Computed values

r2SCAN run on Gd₀.₅Dy₁.₅O₃ (Ia3̄), chemically disordered alloy finished: mean sizes of spin moments in atomic spheres without the 4f moments of Dy (Gd) = 6.85 μB
r²SCAN+U run on Gd0.75Dy0.25VO3 (Pnma), random alloy finished: mean sizes of spin moments in atomic spheres without the 4f moments of Dy (Gd) = 6.84 μB, mean sizes of spin moments in atomic spheres without the 4f moments of Dy (V) = 1.50 μB